We ran rev-vdW-DF2 on the band of the antisymmetric stretch of H bonded to two Si (one mode per cell) at the reacting site after the step SiH3* → SiH* + H2(g) (at two bonded surface atoms (Ge-SiH3 and Ge-H)) on Si(110) slab with H atoms on the remaining surface sites (1.3 nm² cell) (remark: the product may have lower forms) and found that its wave number (harmonic) is 1562 cm⁻¹.

We ran rev-vdW-DF2 on the band of the rock of CH3 bonded to C (mixed with the Hf-N stretch of N bonded to two C and Hf; the 4th highest in wavenumber of 4 such; one mode per cell) at the reacting site after the step O-H* + Hf(NEtMe)4 → O-Hf(NEtMe)3* + HNEtMe on amorphous SiO₂ with 4.1 OH/nm² (1.5 nm² cell) (remark: such values missed their lab check in r2SCAN+rVV10; one small patch, and a learned potential made the glass; the product may have lower forms) and found that its wave number (harmonic) is 398 cm⁻¹.